compound  space group  functional  result
Sc<sub>3</sub>Fe<sub>2</sub>Zn  P4/mmm, No. 123  r2SCAN  CIE 1976 lightness 73; CIE a* 3; CIE 1976 b* coordinate 5; colour coordinate C* (CIELAB) 6
BaCaAu<sub>2</sub>In<sub>2</sub>  P-3m1, No. 164  r2SCAN  Ba 5d projected DOS at the Fermi level (states/eV per Ba atom) 0.75; Ca 3d projected DOS at the Fermi level (states/eV per Ca atom) 0.59; Au 5d projected DOS at the Fermi level (states/eV per Au atom) 0.11; In 5s projected DOS at the Fermi level (states/eV per In atom) 0.029; In 5p projected DOS at the Fermi level (states/eV per In atom) 1.36
Sc<sub>6</sub>TiRh<sub>5</sub>  Cmmm, No. 65  r2SCAN  cell volume per atom 17.1 Å³ per atom
Y<sub>4</sub>PtCu<sub>3</sub>  Pmm2, No. 25  r2SCAN  per-atom electron population of the occupied Y(4d) states 2.1; DOS-weighted average of E − E<sub>F</sub> over occupied Y 4d states -2.10 eV; per-atom electron population of the occupied Pt(5d) states 9.0; DOS-weighted average of E − E<sub>F</sub> over occupied Pt 5d states -3.70 eV; per-atom electron population of the occupied Cu(3d) states 9.7; DOS-weighted average of E − E<sub>F</sub> over occupied Cu 3d states -3.34 eV
Ti2ICl5  Amm2  r2SCAN+U+rVV10  minimum Ti–Cl interatomic distance 2.43 Å; minimum Ti–I interatomic distance 2.78 Å
Mg<sub>2</sub>CdZn<sub>2</sub>S<sub>5</sub>  I-4m2, No. 119  r2SCAN  calculated smallest direct band-gap energy E<sub>g</sub>,dir 2.81 eV
LaIrPdSn<sub>2</sub>  P4/nmm, No. 129  r2SCAN  ħω_p (intraband, unscreened) 4.22 eV; smallest principal value of unscreened ħω_p 3.81 eV; position of the lowest plasmon resonance 12.63 eV; localized surface plasmon resonance quality factor −ε<sub>1</sub>/ε<sub>2</sub> at 633 nm 0.07; fraction of incident sunlight absorbed by an opaque specimen 46 %; T<sub>lum</sub> (film thickness 10 nm) 30 %
UTl2KSe4  #10  r2SCAN+rVV10  separation of the two highest valence bands in the VBM spin channel 0.07 eV
LaNiRhGa<sub>2</sub>  P4/nmm, No. 129  r2SCAN  enthalpy of formation -0.74 eV atom⁻¹
Li7PtO6  R3  r2SCAN  minimum Li–O interatomic distance 1.85 Å; minimum Pt–O interatomic distance 1.99 Å
Y<sub>2</sub>Cu<sub>2</sub>O<sub>2</sub>TeS  P4mm, No. 99  r2SCAN  modulus of rigidity (G) 37.7 GPa; E-modulus 99.2 GPa; Poisson ratio (ν) 0.32; theoretical density 6.11 g cm⁻³; bulk modulus 88.6 GPa; elastic anisotropy (universal index) 1.0
CuMn5O12  C2/m  r2SCAN+U+rVV10  μ_Cu -0.37 Bohr magnetons